Simulation summary

We ran PBEsol on HSE06 geometries on Cr_Al in aluminium nitride (AlN) (charge +2, spin 1/2, about Cs symmetry, nucleus: Al with 4 N at 1.87 to 1.98 Å, 3.12 Å from the atom with the most spin) (remark: the isotropic part lacks core polarization) and found that its ²⁷Al Fermi contact coupling A_iso is 3.13 MHz and its axial part b of the aluminum-27 hyperfine interaction (A∥ = A_iso + 2b) is 0.48 MHz.

When Ta on Al's site in alpha-Al2O3 (R-3c) (charge -3, spin 1/2, about C1 symmetry, nucleus: Al with 6 O at 1.86 to 2.07 Å, 3.59 Å from the atom with the most spin) is calculated with PBEsol on HSE06 geometries (remark: this charge is never the stable one; the isotropic part lacks core polarization), the ²⁷Al Fermi contact coupling A_iso is 13.2 MHz and the axial part b of the aluminum-27 hyperfine interaction (A∥ = A_iso + 2b) is 0.89 MHz.